tetragonal PdCoSr2N (P4/mmm, #123), substitutional potassium on the strontium site, 1 in 12
functional: hybrid DFT (HSE06)
substitution energy: 1.7 eV

rhombohedral Al2ScYN4 (R3m, #160), substitutional strontium on the yttrium site, 1 in 4
functional: DFT (r2SCAN)
substitution energy: 4.1 eV

tetragonal Pd5Ti3 (P4/mmm, #123), substitutional sodium on the titanium site (next to 10 Pd and 4 Ti), 1 in 12
functional: SG4
remark: doubtful: it includes the strain energy of another functional's geometry
substitution energy: 2.9 eV

MoSi2-type AlAu2 (I4/mmm, #139), substitutional magnesium on the aluminum site, 1 in 9
functional: DFT-PBEsol
substitution energy: -0.4 eV

A15 Nb3Sn (Pm-3n), Pt substituting for Nb, 1 in 24
functional: r²SCAN+SOC
remark: doubtful: it includes the strain energy of another functional's geometry
substitution energy: -1.1 eV

orthorhombic Pd4La2As3Te (C222, #21), substitutional lead on the arsenic site (5-fold site), 1 in 9
functional: PET-OMat-S (machine-learned potential)
substitution energy: 1.1 eV

monoclinic Pt8Co3Fe5 (Pm, #6), substitutional gallium on the iron site (site 3 of 5), 1 in 10
functional: DFT-PBEsol
substitution energy: -0.8 eV

chalcopyrite CuBSe2 (I-42d, #122), substitutional tin on the copper site, 1 in 8
functional: DFT (r2SCAN)
substitution energy: 3.7 eV